Simulation summary

compound	symmetry	system	functional	remark	result
β-Si3N4(0001) with 6.0 NH2/nm² and 6.0 NH/nm²	-	band of the bend of NH bonded to two Si (one mode per cell) at the reacting site after the step N-HfCl(NH2)2* + NH3 → N-Hf(NH2)3* + HCl (earlier: HfCl4 binds at N-H and loses Cl as HCl, then NH3 replaces the grafted group's Cl with NH2, releasing HCl (twice)), computational cell 1.5 nm² in area	GGA-PBEsol	not checked against measurements; the product may have lower forms	IR intensity per cell with the field normal to the surface 0.0 km/mol
amorphous multicomponent oxide with In, Ga and Zn cations in a mole ratio of 5:1:3	-	O atom (bonded to 3 In and 1 Zn; to 4 In and 1 Zn without the defect; 2.68 Å from the defect) at interstitial H (charge -1; as H on metal; nearest metals In at 1.8 Å, In at 2.0 Å, Zn at 2.5 Å, Zn at 2.7 Å and In at 2.9 Å)	r2SCAN meta-GGA	such values missed their lab check; a learned potential made the glass; usually not the lowest form at this charge	¹⁷O quadrupolar coupling constant C_Q 3.35 MHz; η (EFG) 0.65
monoclinic hafnium oxide	-	tungsten on the hafnium site next to silicon on the hafnium site, μ_tot(q = -2) = 2 μB, μ_tot(q = -3) = 1 μB, q = -2 in a metastable atomic configuration	HSE06 hybrid DFT	the pair isn't bound at some charges	(3-/2-) defect level above the top of the valence band 5.45 eV; (3-/2-) defect level below the bottom of the conduction band 0.27 eV
indium gallium zinc oxide (ZnInGaO4)	R3m	lanthanum on the zinc site, ordered host, 1×10²⁰ defects per cm³ in charge state +1, at 300 K, within the RTA, excluding free-carrier scattering	HSE06 (partly with r2SCAN force constants) + T-matrix and Boltzmann transport	the same calculation in r2SCAN missed its lab check on dopants that give free carriers; the defect's scattering is probably a little low; the real, disordered material conducts heat much less well	phonon frequency at 50% thermal conductivity accumulation 1.7 THz; MFP below which phonons contribute 50% of the lattice thermal conductivity 64 nm
bare Ir(111)	-	ordered monolayer of the phosphonic acid C12H27O3P (R-PO(OH)2 → RPO3* + H2, R = dodecyl), 5.24 molecules per nm², 1 per cell	r2SCAN+rVV10 on rev-vdW-DF2 geometries	not checked against measurements	surface work function prior to functionalisation 5.64 eV
quartz (silica)	P3_221	lithium interstitial next to boron on the silicon site, charge -1, spin 1/2, about C1 symmetry, nucleus: Li with 3 O at 1.86 to 2.09 Å, 1 B at 2.42 Å and 1 Si at 2.60 Å, part of the defect, 2.6 Å from the atom with the most spin	HSE06 hybrid DFT	this charge is never the stable one	smallest-magnitude principal component of the ⁷Li HFC tensor 41.1 MHz; ⁷Li principal hyperfine coupling constant of intermediate magnitude 41.3 MHz; largest-magnitude principal value of the ⁷Li hyperfine tensor 53.7 MHz
anionic HF2⁻ cleavage of the Si–O bond in Si(CH3)2–O of the cyclic organosilicate low-k model Si(CH3)2O(SiH2O)2, aqueous	-	explicit solvation by 3 further H2O, 1 mol dm⁻³ etchant, by an associative mechanism	r2SCAN-D4/SMD//B3LYP-D4	this method missed its lab check	Δ‡G at 25 °C (greatest increase from the reactants or any preceding local minimum) 87.7 kJ mol⁻¹; log10 of the reaction rate per bond in 1/s from the Eyring equation at 25 °C with 1 M etchant -2.6
a-ZrSiO4	-	reaction Si-O + NH3 → Si-NH2 + H-O of one molecule with one Si-O bond, one typical bond, r(Si–O) = 1.64 Å, CN(attacked Si) = 4 O, CN(leaving O) = 1 Si + 2 Zr, θ at O = 113°, 132° relative to the bond	r2SCAN on r2SCAN+rVV10 geometries	barely checked against measurements; a learned potential made the glass; other bonds change too; probably about 0.2 eV too low, to judge by coupled cluster on molecules; the search is unsure in glasses with a metal	energy of the activated complex relative to the free gas and the bare glass 2.30 eV
amorphous multicomponent oxide with In, Ga and Zn cations in a mole ratio of 1:2:1	-	O atom (bonded to 1 In, 2 Ga and 1 Zn; 3.35 Å from the defect) at an O vacancy holding two H (charge +2; as one H on metal and a hydroxyl; the missing O was bonded to 2 In, 1 Ga and 1 Zn; nearest metals Zn at 2.0 Å, In at 2.2 Å, In at 2.3 Å, Ga at 2.5 Å and In at 3.4 Å)	r2SCAN meta-GGA	such values missed their lab check; a learned potential made the glass	¹⁷O quadrupolar coupling constant C_Q -2.14 MHz; η (EFG) 0.75
*SiH(CH3)3 → *Si(CH3)3 + *H on Mo(110) predosed with iodine to 5.3 atoms nm⁻²	-	slab area 1.12 × 10⁻¹⁴ cm² per cell	harmonic transition-state theory on RPBE//rev-vdW-DF2	may be too fast, as any rise to the separated fragments isn't counted; the reactant is unbound in this method, so this means little	log10 k_fwd (s⁻¹) at 200 °C -7.3; log10 k_fwd (s⁻¹) at 300 °C -4.2; log10 k_fwd (s⁻¹) at 400 °C -2.1
lone Hf ad-atom on Rh(100)	-	-	r2SCAN+rVV10	this method missed its lab check on barriers; the program warned about an electronic state	ΔE_hop, easy direction 1.006 eV; energy barrier for the exchange mechanism with a surface atom 1.440 eV
a-InZnO (In:Zn = 1:5)	-	O atom (bonded to 4 Zn; 2.79 Å from the defect) at interstitial H (charge -1; as H on metal; nearest metals Zn at 1.7 Å, Zn at 1.8 Å, Zn at 2.2 Å, Zn at 2.7 Å and Zn at 2.7 Å)	HSE06 on r2SCAN geometries	such values missed their lab check; a learned potential made the glass; usually not the lowest form at this charge	¹⁷O quadrupolar coupling constant C_Q 1.48 MHz